compound	symmetry	system	experiment	functional	remark	result
orthorhombic LiCaAs	Pnma, No. 62	(102) surface plane	-	r²SCAN+rVV10	-	γ_surf 0.96 J/m2
rhombohedral TiNi₄Ga₃	R-3m, No. 166	(01-18) surface plane, slab: large	-	learned potential, on a structure that it relaxed and DFT didn't	-	MLIP adsorption energy of N (MLIP-relaxed structure, no DFT relaxation) -1.78 eV
tetragonal MgZr₄N₅	I4/m, No. 87	point defect Va_N⁰, N-rich	-	r²SCAN	-	E_form 4.11 eV
tetragonal Sc₃Cu₄Au	P4/mmm, No. 123	-	-	r²SCAN	-	volumetric mass density 7.60 g/cm³; formation energy with respect to competing phases 22 meV/atom; cohesive energy 4.26 eV atom⁻¹; D(E_F) 0.48 per eV per atom
tetragonal Pt₂FeIn	P4/mmm, No. 123	-	-	r²SCAN	-	site magnetic moment (max.) 3.37 Bohr magnetons; magnetisation μ_0M 0.00 T; magnitude of the spin polarization at the Fermi level 0.00 %; energy by which FM order is favored over the best competing order -11 meV per magnetic atom
orthorhombic Ta₃Ga₂B₄	Immm, No. 71	-	-	r²SCAN	-	bulk modulus 224 GPa
monoclinic TaNb₂Re₃	Pm, No. 6	(011) surface plane	-	r²SCAN	-	γ_surf 3.00 J/m2
tetragonal Cd₄Ge₃SiP₈	P-4, No. 81	-	-	r²SCAN	-	enthalpy of formation -0.20 eV atom⁻¹
tetragonal CaY₂Cu₂	P4/mbm, No. 127	-	-	r²SCAN	-	net magnetization 0.00 μB per atom
monoclinic Co₄Sc₃Cr₂V₃O₁₆	P2, No. 3	(101) surface plane	-	r²SCAN	-	γ_surf 1.61 J/m2
monoclinic Cu₁₆Mg₇PtSi₈Se₂₄S₈	Cm, No. 8	-	-	r²SCANh	-	calculated band gap including spin-orbit coupling 0.75 eV; volumetric mass density 4.65 g/cm³; formation energy with respect to competing phases 31 meV/atom
triclinic Sn₅Sb₅O₁₇F₃	P1, No. 1	-	-	HSE06+D3	-	net magnetization 0.00 μB per atom
monoclinic Ag₂BiO₄	C2/c, No. 15	-	-	r²SCAN	-	calculated band gap 0.15 eV
orthorhombic Ta₂FeCoGeSb	I2₁2₁2₁, No. 24	-	-	HSE06	-	calculated E_g (direct) 1.72 eV
monoclinic Rb₂LiAgTeS	P2/m, No. 10	-	-	HSE06+D3	-	net magnetization 0.00 μB per atom
triclinic Li₃Cu(SO₄)₂·2H₂O	P1, No. 1	-	-	HSE06	-	calculated band gap 4.63 eV
ScTaGe	P4/nmm	-	-	r²SCAN	-	net magnetization 0.19 μB per atom
Tm2Hf2O7	Ama2	(110) surface, against: InP	-	HSE06, as a correction to r²SCAN	4f levels left out	HSE06 ionization potential 7.46 eV; E_vac − E_C (HSE06) 2.11 eV
BaIr4As12	Im-3	(301) surface	-	r²SCAN+rVV10	-	γ_surf 1.19 J/m2
monoclinic ScTi₈O₆	P2/m, No. 10	-	-	r²SCAN	-	volumetric mass density 4.72 g/cm³; formation energy with respect to competing phases 47 meV/atom; cohesive energy 6.26 eV atom⁻¹; D(E_F) 0.25 per eV per atom
monoclinic Ba₁₆PtW₇O₄₀	Cm, No. 8	-	-	HSE06	-	V/N 15.3 Å³/atom
tetragonal TeO₃	P4₂/nmc, No. 137	-	-	the study of doping limits (r²SCAN, against HSE06's band edges)	-	E_F − E_V at the p-type doping limit 1.26 eV
trigonal TeS₂	P-3, No. 147	-	-	r²SCAN+rVV10	-	net magnetization 0.00 μB per atom
orthorhombic LiMnPO₄	I2₁2₁2₁, No. 24	-	LiMnPO4 (lithiophyllite, Pnma): density = 3.542 g/cm³ (X-ray cell)	r²SCAN+U	-	volumetric mass density 3.27 g/cm³; formation energy with respect to competing phases 41 meV/atom